First-principles data

LuSeF (R-3m), on the lattice of LuSF | HSE06@PBE | calculated minimum direct energy gap: 3.722 eV
AgInS (Cmme) | DFT (PBE) | calculated bandgap energy: 0.00 eV
Ca<sub>3</sub>CTe (Pm-3m), -2.25% uniaxial strain along [001] | DFT (PBEsol) | volumetric mass density: 3.594 g/cc | mean nearest-neighbour distance: 2.660 Å | minimum first-shell distance around Te: 3.474 Å | longest Te–neighbour distance in the first coordination sphere: 3.519 Å | mean ε<sub>trans</sub>: 0.359 %
CrNbTe4, sheet, +1% biaxial strain in its plane | DFT (PBE) | average DOS within approximately ±0.2 eV of the Fermi level: 0.433 states/eV per atom | degree of spin polarisation around E<sub>F</sub>: -15.68 % | largest on-site spin moment: 2.706 μB | E(ε) − E(0): 1.210 meV atom⁻¹ | average in-plane stress (tensile positive): 0.553 N/m
TiSSe, sheet, on the lattice of SnSSe | HSE06 hybrid DFT (remark: doubtful) | E<sub>vac</sub> − E<sub>CBM</sub>: 5.26 eV
rock-salt vanadium nitride | DFT (PBE) | average DOS within approximately ±0.2 eV of the Fermi level: 0.860 states/eV per atom | mean Fermi velocity ⟨v<sub>F</sub>⟩: 4.368 10⁵ m/s
HgZn3Se4 (Cm), on the lattice of HgZn3S4 | DFT-LDA (remark: doubtful: the cells may differ in a second way, such as a distortion that only some of them made, so their differences needn't come from the stated change) | electron effective mass m*: 0.09 m_e
SnSi<sub>4</sub>C<sub>3</sub>Ge<sub>2</sub> (R3m) | GFN1-xTB (tight binding) | average DOS within approximately ±0.2 eV of the Fermi level: 0.162 states/eV per atom
ZrSeTe, isolated sheet | DFT (PBEsol) | average DOS within approximately ±0.2 eV of the Fermi level: 0.269 states/eV per atom
Li2TaNbO6 (C2), +1.5% uniaxial strain along [010], other dimensions held | HSE06@PBE | calculated minimum direct energy gap: 5.850 eV
IrPbBaO<sub>4</sub> (I4mm) | MACE-MPA-0 (machine-learned potential) | heat of formation: -1.50 eV per atom
SiGe<sub>3</sub> (P-6m2), -1% uniaxial strain along [1-100] | GFN1-xTB (tight binding) (remark: without LO-TO splitting) | top zone-centre optical mode: 371 1/cm
SnPbO<sub>2</sub>, isolated sheet, +1.5% uniaxial strain along a shortest lattice vector, other dimensions held | MACE-MPA-0 (machine-learned potential) | E(ε) − E(0): 0.837 meV atom⁻¹ | 2D uniaxial stress σ (positive in tension): 0.446 N/m
Sn<sub>3</sub>Sb<sub>4</sub> (P6<sub>3</sub>/m) | DFT (PBE) | volume: 40.0 Å³ per atom
cubic double perovskite strontium magnesium molybdate | DFT (PBE) (remark: doubtful) | heat of formation: -2.63 eV per atom
BiScO<sub>3</sub> (R32) | DFT (PBE) (remark: doubtful: it includes the strain energy of another functional's geometry) | heat of formation: -2.29 eV per atom
Ca<sub>4</sub>CI<sub>4</sub> (I4/mmm), at 1.5 GPa | SevenNet-0 (machine-learned potential) | volume: 28.5 Å³ per atom
InGaAlP3 (Imm2) | MACE-MPA-0 (machine-learned potential) | heat of formation: -0.42 eV per atom
Al<sub>3</sub>Ga<sub>4</sub>Sb<sub>3</sub>As<sub>4</sub> (R3m) | DFT (PBE) | volumetric mass density: 4.603 g/cc | mean nearest-neighbour distance: 2.533 Å | lattice parameter a: 4.209 Å | lattice constant c: 72.27 Å | average Sb-site bond length (4 nearest neighbors): 2.643 Å
TaAu<sub>3</sub>S<sub>2</sub>Te<sub>2</sub> (Cmm2) | DFT (PBEsol) | calculated minimum direct energy gap: 1.201 eV
Mo<sub>4</sub>Ru (I4/mmm), at 1.5 GPa | DFT (PBEsol) | average DOS within approximately ±0.2 eV of the Fermi level: 0.850 states/eV per atom
Ti<sub>2</sub>HfSr<sub>3</sub>O<sub>9</sub> (P4/mmm), +1% biaxial strain in the (100) plane, other dimensions held | r2SCAN meta-GGA | m<sub>h</sub>* (harmonic average over directions): 1.445 m_e | E(ε) − E(0): 3.168 meV atom⁻¹ | mean in-plane stress σ<sub>∥</sub> (positive = tensile): 4.293 GPa
B5AlP4As2 (Cm) | DFT (PBEsol) | lowest zone-center optical phonon frequency (negative if imaginary): 145.9 1/cm | mean clamped-ion dielectric constant: 10.23 | directionally averaged long-wavelength refractive index: 3.198
SnGeSSe<sub>3</sub> (P3m1), +2% uniaxial strain along [1-100], other dimensions held | PBE+D3(BJ) | E(ε) − E(0): 3.111 meV atom⁻¹ | uniaxial stress (+ tensile, − compressive): 2.194 GPa
Al<sub>2</sub>LaCsAs<sub>2</sub> (Pm) | HSE06@PBE (remark: doubtful: the step to a band edge, which was taken from another method's bands, may not hold here) | calculated minimum direct energy gap: 0.651 eV
VSSe (P6<sub>3</sub>mc) | PBE+D3(BJ) | heat of formation: -0.84 eV per atom
KCrO2 (C2/m) | HSE06 hybrid DFT | magnetization M: 0.00 μB per atom
IrTiHf<sub>2</sub>Si<sub>4</sub> (Pm), -2.25% uniaxial strain along [010] | r2SCAN meta-GGA | lattice parameter a: 5.030 Å | length of lattice vector b: 3.697 Å | lattice constant c: 6.692 Å | volumetric mass density: 9.470 g/cc | mean nearest-neighbour distance: 2.489 Å | minimum first-shell distance around Ti: 2.592 Å
TeSMo2O12 (I4mm) | DFT (PBE) (remark: doubtful) | m<sub>h</sub>* (harmonic average over directions): 2.023 m_e
SnGe<sub>3</sub> (P3m1), +4.5% shear strain between [1-100] and [11-20] | DFT (PBEsol) | E(ε) − E(0): 5.336 meV atom⁻¹ | τ<sub>shear</sub>: 1.562 GPa
tin telluride (Cmcm) | DFT-LDA (remark: doubtful) | average DOS within approximately ±0.2 eV of the Fermi level: 0.030 states/eV per atom
Ga<sub>2</sub>SeS (P-6m2), +2% uniaxial strain along [1-100] | revPBE+D3(BJ) | electron effective mass m*: 0.16 m_e